First-principles data

According to DFT-HSE06, Hf2Ta2HgSi (space group F222) has a calculated band gap of 0.00 eV.

At the r2SCAN+rVV10 level, GeSeS (space group P21/c) shows a calculated band gap of 2.16 eV.

At the DFT-PBEsol level, Ti2VGa (space group Cmcm) shows a calculated band gap of 0.00 eV.

At the DFT-HSE06 level, NaLiLu2(NO3)8 (space group P1) shows a calculated band gap of 5.39 eV.